First-principles data

HSE06 predicts that a neutral O monovacancy (4-fold site) in ScNiAlO4 (Imma) (28-atom supercell, referenced to the pure elements) (remark: not the ground state; doubtful: it includes the strain energy of another functional's geometry) has a formation energy of 6.32 eV.
PET-OMat-S (machine-learned potential) predicts that the (101) surface of Fe5Co3Pd2 (P4/mmm) (5.4 Å film) has a surface energy of 2.18 J/m2.
PBEsol gives a neutral Ba vacancy in Ba4Pd3 (I-43d) (28-atom cell) a density of states within about 0.4 eV of the Fermi level of 0.487 states/eV per atom.
PBEsol predicts that a neutral Cu vacancy in TiCuAl (I4mm) (27-atom cell, from the pure elements) has a formation energy of 1.22 eV.
PBEsol predicts that a neutral Sr-on-Mg antisite (site 2 of 3) in SrCa2Mg9 (R-3m) (48-atom cell) has a density of states within about 0.4 eV of the Fermi level of 0.633 states/eV per atom.
PBEsol gives neutral interstitial H in La8SiGe5 (I-4) (28-atom supercell, referenced to the pure elements) a formation energy of -0.28 eV.
LDA predicts that S incorporated on the N sublattice in C3N (Cmmm) (x_S = 6.25%) (remark: doubtful: the moment doesn't fit the electron count, so bands are partly filled on this k-mesh) has a calculated gap between filled and empty levels of 0.000 eV.
PBEsol predicts that the (010) surface of Fe2NiB (Pnma) (9.8 Å film) has a work function of 3.93 eV.